{"compound": "orthorhombic BaAuSn", "space_group": "No. 44", "method": "r2SCAN", "lightness (L*)": 77, "colour parameter a*": -1, "b* value": 1, "metric chroma C*ab": 1}
{"compound": "cubic Ru2InSn", "space_group": "No. 225", "method": "r2SCAN", "lightness (L*)": 76, "colour parameter a*": -3, "b* value": 10, "metric chroma C*ab": 11}
{"compound": "rhombohedral SrLa2Rh9", "space_group": "No. 166", "method": "r2SCAN", "lightness (L*)": 83, "colour parameter a*": 1, "b* value": 5, "metric chroma C*ab": 5}
{"compound": "Ca2AuBi", "space_group": "P4/mmm", "method": "r2SCAN+rVV10", "lightness (L*)": 82, "colour parameter a*": 0.00, "b* value": 13, "metric chroma C*ab": 13}
{"compound": "monoclinic Hf4MoS", "space_group": "No. 12", "method": "r2SCAN", "lightness (L*)": 78, "colour parameter a*": -1, "b* value": 3, "metric chroma C*ab": 3}
{"compound": "tetragonal Y4CuAl3", "space_group": "No. 123", "method": "r2SCAN", "lightness (L*)": 79, "colour parameter a*": -1, "b* value": -1, "metric chroma C*ab": 2}
{"compound": "monoclinic CrNiB", "space_group": "No. 12", "method": "r2SCAN", "lightness (L*)": 81, "colour parameter a*": 2, "b* value": 3, "metric chroma C*ab": 4}
{"compound": "hexagonal YCoP", "space_group": "No. 194", "method": "r2SCAN", "lightness (L*)": 77, "colour parameter a*": -1, "b* value": 21, "metric chroma C*ab": 21}
{"compound": "tetragonal Zn8Si", "space_group": "No. 139", "method": "r2SCAN", "lightness (L*)": 93, "colour parameter a*": 2, "b* value": 4, "metric chroma C*ab": 4}
{"compound": "Ti2Ni4GaAl", "space_group": "P-3m1", "method": "r2SCAN", "lightness (L*)": 80, "colour parameter a*": 0.00, "b* value": 2, "metric chroma C*ab": 2}
{"compound": "tetragonal URh6Pb", "space_group": "No. 123", "method": "r2SCAN", "lightness (L*)": 82, "colour parameter a*": 2, "b* value": -1, "metric chroma C*ab": 2}
{"compound": "Y3MgAgAu2Al2", "space_group": "Amm2", "method": "r2SCAN", "lightness (L*)": 80, "colour parameter a*": 0.00, "b* value": 3, "metric chroma C*ab": 3}